Computed values

Compound & Symmetry & System & experimental value & Functional & Remark & Result \\
\hline
V$_{3}$W$_{2}$ & R$\bar{3}$m, No. 166 & - & - & RPA@r2SCAN & - & E$_{f}$ -0.04 eV/atom \\
AgAlSiTe3Se & P1 & - & - & HSE06 hybrid DFT & - & computed electronic band gap 2.21 eV \\
RhGaS & Pmn2$_{1}$, No. 31 & - & - & HSE06 hybrid DFT & - & incompressibility 124 GPa \\
TiMoN & P4/mmm, No. 123 & - & - & r2SCAN meta-GGA & - & computed electronic band gap 0.00 eV \\
Ti$_{2}$Ge$_{5}$C$_{7}$ & R3m, No. 160 & in the Ti$_{2}$Si$_{5}$C$_{7}$ lattice & - & GGA-PBEsol & without LO-TO splitting & ω$_{max}$(Γ) 854 cm^-1 \\
ZrCuIn & P63/mmc & - & - & HSE06 hybrid DFT & doubtful: it includes the strain energy of another functional's geometry & E$_{f}$ -0.28 eV/atom \\
InGa5BAs7 & R3m & +1.5% uniaxial strain along [0001] & - & PET-OMAD-S+D3(BJ) (machine-learned potential) & - & lowest zone-centre optic mode frequency (negative when imaginary) 28.20 cm^-1 \\
bismuth triselenide & R$\bar{3}$c, No. 167 & - & Bi2Se3 (R-3m): density 7.66 g/cm³ & r2SCAN meta-GGA & - & calculated density 6.906 g/cc; average nearest-neighbor distance 2.928 Å; lattice parameter a 7.440 Å; unit-cell parameter c 19.71 Å; Se-site bond length averaged over the 4 nearest neighbours 2.943 Å \\
Mg4SiGeO8 & F-43m & - & - & MACE-MPA-0 (machine-learned potential) & - & E$_{f}$ -2.69 eV/atom \\
Al$_{4}$BAs$_{5}$ & R3m, No. 160 & - & - & DD-PBE0 & - & computed electronic band gap 0.98 eV \\
Ni2PtMn & P4/mmm & on the lattice of Ni2PtPd & - & SCAN & - & net spin moment 1.41 μB per atom \\
Au$_{2}$Al$_{2}$Se$_{3}$S & Pm, No. 6 & - & - & HSE06+D3 & - & calculated density 5.872 g/cc; average nearest-neighbor distance 2.355 Å; lattice parameter a 4.998 Å; length of lattice vector b 6.164 Å; unit-cell parameter c 6.582 Å; conventional-cell β 91.49 deg \\